{"compound": "Ga4AlP5", "space_group": "I-4m2", "method": "PBE", "remark": "without LO-TO splitting", "highest optical phonon frequency at Γ [cm^-1]": 445}
{"compound": "LiRh3", "space_group": "Imm2, orthorhombic", "system": "(100) biaxial strain, ε∥ = +1.6%, ε⊥ = 0", "method": "PBE", "average nearest-neighbor distance ⟨dNN⟩ [angstrom]": 2.631, "shortest Rh–X distance (X in the first shell) [angstrom]": 2.616, "largest Rh–ligand distance in the first coordination shell [angstrom]": 2.771}
{"compound": "Cd2SeTe", "space_group": "P3m1", "system": "-1.5% biaxial strain in the (11-20) plane", "method": "Stillinger-Weber (force field)", "V/N [Å^3/atom]": 30.2}
{"compound": "Ga2SeTe2", "system": "2D form", "method": "PBE", "average nearest-neighbor distance ⟨dNN⟩ [angstrom]": 2.754, "thickness between the outermost atoms [angstrom]": 6.535, "unit-cell edge length a [angstrom]": 3.893, "mean bond length between the Ga site and its 6 nearest neighbours [angstrom]": 2.779}
{"compound": "SnGeSi14", "space_group": "P-42m", "method": "PET-OMAD-S (machine-learned potential)", "remark": "without LO-TO splitting", "highest optical phonon frequency at Γ [cm^-1]": 487}
{"compound": "hexagonal close-packed Pt", "method": "LDA (VWN)", "DOS near EF (about ±0.2 eV) [states/eV per atom]": 1.753}
{"compound": "FeCoW2O8", "space_group": "P2, monoclinic", "system": "+1% (001) biaxial strain", "method": "PBE", "V/N [Å^3/atom]": 11.3}
{"compound": "Cd2SSe", "space_group": "Cm", "system": "-0.5% biaxial strain in the (100) plane", "method": "PBE", "hole eff. mass (directional harmonic avg.) [m_0]": 0.245, "energy relative to the unstrained structure [meV/atom]": 0.339, "average in-plane stress (tensile positive) [GPa]": -0.321}
{"compound": "Li", "space_group": "Fm-3m, cubic", "system": "+3% (111) biaxial strain", "method": "PW91", "DOS near EF (about ±0.2 eV) [states/eV per atom]": 0.498, "mean carrier speed at the Fermi energy [10⁵ m/s]": 8.040, "energy relative to the unstrained structure [meV/atom]": 3.660, "average in-plane stress (tensile positive) [GPa]": 0.888}
{"compound": "HfVO4", "space_group": "P4/mmm, tetragonal", "system": "at 6 gigapascals", "method": "PBEsol", "V/N [Å^3/atom]": 9.4}
{"compound": "CoCrCl6", "system": "2D form, lattice fixed to that of TiCrCl6", "method": "PBE", "net magnetization [Bohr magnetons per atom]": 0.38}
{"compound": "GeSi9", "space_group": "Imm2", "method": "GFN1-xTB (tight binding)", "conduction-band effective mass [m_0]": 0.37}
{"compound": "La2NiZnSb4", "space_group": "P-4m2, tetragonal", "system": "at 2 gigapascals", "method": "MACE-MPA-0 (machine-learned potential)", "V/N [Å^3/atom]": 24.6}
{"compound": "ordered Sn0.125Si0.875", "space_group": "Amm2, orthorhombic", "system": "at 1.5 gigapascals", "method": "GFN1-xTB (tight binding)", "V/N [Å^3/atom]": 22.6}
{"compound": "ZrNbO4", "space_group": "P4/mmm, tetragonal", "system": "sheared by +2.25% between the [110] and [001] axes", "method": "optB88-vdW", "theoretical band gap [eV]": 0.00}
{"compound": "HfSi3O8", "space_group": "C2/m, monoclinic", "method": "SevenNet-0 (machine-learned potential)", "V/N [Å^3/atom]": 9.1}
{"compound": "LaSbTe", "space_group": "P4/nmm, tetragonal", "system": "+0.8% (110) biaxial strain", "method": "PBE", "theoretical band gap [eV]": 0.00}
{"compound": "WN", "space_group": "P63/mmc, hexagonal", "method": "PBEsol", "remark": "doubtful: it includes the strain energy of another functional's geometry", "heat of formation [eV/atom]": -0.39, "lab value": "WN (δ, WC-type, P-6m2): formation enthalpy = -24.5 kJ/mol (298 K)"}
{"compound": "L12-ordered PtFe3", "method": "SCAN", "net magnetization [Bohr magnetons per atom]": 2.32, "lab value": "saturation moment per atom = 2.24 μB (Cu3Au type, 0 K, ordered state)"}
{"compound": "NbPtSiP", "space_group": "P4/nmm, tetragonal", "method": "optB88-vdW", "DOS near EF (about ±0.2 eV) [states/eV per atom]": 0.379}
{"compound": "CoNi2Si6", "space_group": "Immm, orthorhombic", "method": "PET-OMat-S (machine-learned potential)", "V/N [Å^3/atom]": 13.0}
{"compound": "PtCo7Ge7Si", "space_group": "Cm, monoclinic", "method": "r2SCAN", "DOS near EF (about ±0.4 eV) [states/eV per atom]": 0.509}
{"compound": "MgP2SnS6", "system": "sheet, -1.6% biaxial strain in its plane", "method": "r2SCAN", "average nearest-neighbor distance ⟨dNN⟩ [angstrom]": 2.171, "thickness between the outermost atoms [angstrom]": 3.390, "shortest S–X distance (X in the first shell) [angstrom]": 2.024, "largest S–ligand distance in the first coordination shell [angstrom]": 2.024}
{"compound": "TiSe2", "system": "2D form", "method": "revPBE", "work function [eV]": 5.22}